According to HSE, the Nb_Zr-Cl_O associate in monoclinic ZrO₂ (space group P2₁/c) (charge -1, spin 1/2, on the O site with 3 Zr at a mean 2.09 Å, about C1 symmetry, nucleus: Nb with 6 O at 2.12 to 2.34 Å and 1 Cl at 2.39 Å, part of the defect and with the most spin) (remark: transition-metal guests' couplings missed their lab check; the orbital term is left out, and may be large) has an anisotropic hyperfine constant b of ⁹³Nb (A∥ = a + 2b) of -72.6 MHz.